| formula | space group | system | functional | remark | result |
|---|---|---|---|---|---|
| ordered CdSb0.25P0.75 | No. 4 | - | HSE06 | - | calculated least direct gap 1.02 eV |
| Pt2Al | Fm-3m | spin-orbit: if heavy | the Boltzmann equation for a metal (on r2SCAN's electron-phonon coupling, with PBEsol's spin-orbit correction) | - | phonon-limited resistivity at 300 K in r2SCAN, with any correction for spin-orbit coupling 3.43 μΩ cm; phonon-limited resistivity at 300 K along the best direction in r2SCAN, with any correction for spin-orbit coupling 3.43 μΩ cm; ratio of the highest to the lowest resistivity by direction in r2SCAN, with any correction for spin-orbit coupling 1.00; mean free path of electrons at 300 K in r2SCAN, with any correction for spin-orbit coupling 32.5 nm; Drude lifetime of the electrons at 300 K 26.1 fs; resistivity at 300 K of a square wire 8 nm wide in r2SCAN, with any correction for spin-orbit coupling 16.0 μΩ cm |
| MgBe3Se4 | No. 215 | temperature: 300 | r2SCAN+rVV10 | - | lattice thermal conductivity in its best direction at 300 K by the Boltzmann equation in r2SCAN 29.16 W/(m K); mean lattice thermal conductivity with one isotope of each element at 300 K by the Boltzmann equation in r2SCAN 33.36 W/(m K); share of the heat-carrying phonons' scattering that is by four-phonon collisions at 300 K by the Boltzmann equation in r2SCAN 7.0 %; free path beyond which half of the heat is carried at 300 K by the Boltzmann equation in r2SCAN 134.9 nm; lattice thermal conductivity along a at 300 K by the Boltzmann equation in r2SCAN 29.16 W/(m K); lattice thermal conductivity along b at 300 K by the Boltzmann equation in r2SCAN 29.16 W/(m K) |
| Ba4AgHgGeSb | R3m | (0001) surface | r²SCAN | may be polar | surface energy 0.5 J/m2 |